DFT results

formula & symmetry & case & method & remark & result \\
\hline
HZO & P$\bar{1}$ & Se incorporated on the O sublattice, ordered alloy, Wyckoff position 2i with 1 Hf, 2 Zr and 1 O neighbors at an average distance of 2.20 Å & HSE06 & this charge state isn't settled & d$_{min}$(Se–Hf), q = 0 2.46 angstrom; off-center distance of the Se dopant, charge state 0 0.85 angstrom; d$_{min}$(Se–Hf), q = -2 2.46 angstrom; off-center distance of the Se dopant, charge state -2 1.27 angstrom \\
In-Ga-Zn oxide (amorphous, 5:1:6 metal atomic ratio) & - & O atom (bonded to 2 In and 2 Zn; 2.85 Å from the defect) (the lower in shift of 2 such) at an O vacancy with one H 2.4 Å away (charge -1; as H on metal; the missing O was bonded to 1 In and 2 Zn; the metals nearest to the vacant site are Zn at 1.5 Å, Zn at 1.6 Å, In at 2.4 Å, Zn at 2.8 Å and Zn at 2.9 Å) & r2SCAN & not checked against measurements; a learned potential made the glass; it may ionize in a larger cell; metals trap two of the electrons, and in HSE06 such forms are almost never as stable as charge +1; without the cell's charged background, about 0.2 eV higher per unit of positive charge; with the core hole its sign may differ & initial-state O 1s core-level shift (CLS) from the mean O binding energy in the defect-free film -0.17 eV; initial-state ΔBE(O 1s) vs. the same atom without the defect 0.03 eV \\
Ge$_4$SeS$_3$ & P$\bar{1}$ & I incorporated on the Se sublattice, ordered phase of the alloy & r2SCAN+rVV10 & this charge state isn't settled & d$_{min}$(I–Ge), q = -1 2.75 angstrom; off-center distance of the I dopant, charge state -1 0.11 angstrom \\
Ge dangling bond back-bonded to two Ge and one O near the HfO$_2$/Ge(001) interface & - & 0.4 Å into the Ge from interface 2, the lower (001) face of Ge against HfO2, total charge 0, reaction: Ge-H + H2O → Ge-OH + H2 & r2SCAN & one path at one site in one model; an end point may not be fully relaxed; may include a change elsewhere in the stack; not checked against measurements & energy of the reaction end point, taking the isolated charge-neutral passivated site plus H$_2$O(g) as zero -0.26 eV \\